DFT results

1. α-cristobalite SiO2(101) with a single-silanol density of 4.9 nm⁻², band of the Si-O stretch of O bonded to Hf and Si (mixed with the Hf-O stretch of O bonded to Hf and Si; one mode per cell) at the reacting site before the step Hf-O-H* + HfCl4 → Hf-O-HfCl3* + HCl (earlier: HfCl4 binds at O-H and loses Cl as HCl, then H2O replaces the grafted group's Cl with OH, releasing HCl (three times)), 1.6 nm² cell: r2SCAN+rVV10 (remark: such values missed their lab check in r2SCAN+rVV10) harmonic frequency ω 1052 cm^-1, vibrational wavenumber in the harmonic approximation with hydrogen exchanged for deuterium 1046 cm^-1
2. Si(111) with adsorbed H covering the rest of the surface, band of the symmetric Si-H stretch of SiH3 bonded to Si (one mode per cell) at the reacting site after the step SiH4(g) → SiH3* + H* (at two neighbouring top atoms (bare Si and bare Si)), 1.2 nm² cell: rev-vdW-DF2 (remark: the product may have lower forms) harmonic frequency ω 2127 cm^-1